Formula; Space group; Theory; Result
YRbS₂; R3m, No. 160; PBEsol; "frequency of the lowest Γ-point optical mode (negative values denote imaginary frequencies) 72.46 cm^-1; average κ_L at room temperature 3.941 W/mK; 300 K lattice thermal conductivity (LTC) transverse to the c axis 4.799 W/mK; c-axis lattice thermal conductivity at room temperature 2.226 W/mK; directionally averaged lattice thermal conductivity at room temperature without isotope scattering 3.978 W/mK"
VTa₂HfC₂; Pm, No. 6; PBEsol; frequency of the lowest Γ-point optical mode (negative values denote imaginary frequencies) 119.5 cm^-1
Al₂PSbO₈; Cmmm, No. 65; r²SCAN+D3(BJ); "frequency of the lowest Γ-point optical mode (negative values denote imaginary frequencies) 176.9 cm^-1; ε_∞ (isotropic average) 3.519; n_∞ (orientational average) 1.876"
Ga₅InAs₆; P31m, No. 157; PBEsol; frequency of the lowest Γ-point optical mode (negative values denote imaginary frequencies) 50.27 cm^-1